{"formula": "Sc₅ZrRh₄", "sg": "P4/mmm", "xc": "DFT (PBEsol)", "density of electronic states g(E) within roughly 0.2 eV on either side of the Fermi level [states/eV per atom]": 0.672, "shear modulus (VRH average) [GPa]": 50.06, "E_VRH [GPa]": 132.2, "c11 [GPa]": 189.2, "c12 [GPa]": 105.9, "c13 [GPa]": 88.55}
{"formula": "CoNiTe4", "sg": "C2/m", "case": "(010) surface, 5.7 Å film", "xc": "DFT (PBEsol)", "density of electronic states g(E) within roughly 0.2 eV on either side of the Fermi level [states/eV per atom]": 0.825}
{"formula": "Al₂PSb", "sg": "I-42d", "xc": "r2SCAN meta-GGA", "length of lattice vector a [angstrom]": 5.828, "unit cell dimension c [angstrom]": 11.57}
{"formula": "orthorhombic iron(II) disulfide(100) slab", "case": "6.6 Å film", "xc": "DFT (PBEsol)", "surface energy σ [J/m²]": 2.2}
{"formula": "K2ScRuO6", "sg": "Fm-3m", "case": "Rb substituting for K, 1 in 8", "xc": "r2SCAN meta-GGA", "density of electronic states g(E) within roughly 0.4 eV on either side of the Fermi level [states/eV per atom]": 0.401}
{"formula": "Mg₂AgGaSe₄(100) slab", "sg": "I-42m", "case": "6.0 Å film", "xc": "HSE06 hybrid DFT", "calculated lowest direct band-gap energy E_dir [eV]": 2.301}
{"formula": "LaAg₄Zn₈", "sg": "C2/m", "case": "Vac_Ag× defect (site 1 of 2), 26-atom cell, from the pure elements", "xc": "DFT (PBEsol)", "formation energy [eV]": 0.9}
{"formula": "HfTi₂Ga₂", "sg": "P4/mbm", "case": "Hg_Ga defect, 6.25% Hg", "xc": "r2SCAN+SOC", "remark": "doubtful: the cells may differ in a second way, such as a distortion that only some of them made, so their differences needn't come from the stated change", "density of electronic states g(E) within roughly 0.4 eV on either side of the Fermi level [states/eV per atom]": 0.950}